Computed values

gallium nitride, substitutional Mn impurity at the Ga site, charge 0, spin 2, about C3v symmetry, nucleus: Ga with 4 N at 1.94 to 1.97 Å, 3.17 Å from the atom with the most spin, mean of 3 alike / DD-PBE0 on HSE06 geometries (remark: the isotropic part lacks core polarization) / isotropic ⁶⁹Ga hyperfine coupling a 18.7 MHz / axial ⁶⁹Ga hyperfine coupling b (A∥ = a + 2b) 1.20 MHz